Calculated properties

Formula  Symmetry  Case  Theory  Remark  Result
PuRu2  Fd-3m  neutral Ru vacancy, 24-atom cell  PBEsol  -  density of states within about 0.4 eV of the Fermi level 2.262 states/eV per atom; spin polarisation near the Fermi level 61.60 %; net spin moment of the cell 32.5 μB; largest spin moment on one atom 4.541 μB
Ru2CoNi2Al3  R3m  -  r2SCAN  -  density of states within about 0.2 eV of the Fermi level 0.559 states/eV per atom; spin polarisation near the Fermi level -55.56 %; largest spin moment on one atom 2.167 μB
FrPbCO₃F  P-6m2  (11-20) facet, 8.1 Å thick layer  r2SCAN  -  ionization energy 5.7 eV
Ga₃B₁₅P₁₆O₂  P3  distant pair  PBEsol  doubtful: the cells may differ in a second way, such as a distortion that only some of them made, so their differences needn't come from the stated change  interaction energy of the pair (negative for attraction) -0.978 eV
InGa₂Al₃Sb₆  Pm  -  r2SCANh  -  calculated widest gap near the Fermi level 1.496 eV; calculated gap between filled and empty levels 1.496 eV
ZrNi₄Cu  F-43m  neutral antisite nickel on the copper sublattice, 24-atom supercell, referenced to the pure elements  LDA  doubtful: it includes the strain energy of another functional's geometry  defect formation energy 0.3 eV
Hf₂Ta₃  C2/m  (001) facet, 8.7 Å thick layer  HSE06  -  density of states within about 0.2 eV of the Fermi level 0.751 states/eV per atom
BaRh₂GaAs  I4mm  (100) facet, 8.4 Å thick layer  r2SCAN+SOC  -  work function 3.8 eV
Sc4Al3N7  R3m  C substituting for N (site 2 of 7), 14.3% C  HSE06  doubtful  net spin moment of the cell 0.375 μB; largest spin moment on one atom 0.310 μB
Mg₄SnGeO₈  F-43m  -  PBEsol  -  bulk modulus 158 GPa
InGa₃PAs₃  P1  beryllium incorporated on the gallium sublattice (next to 3 As and 1 P), 1 of 12 replaced  PBEsol  -  substitution energy 0.6 eV
Mg₃S₂Se  Cc  (010) facet, 6.1 Å thick layer  PBEsol  -  surface energy 0.6 J/m2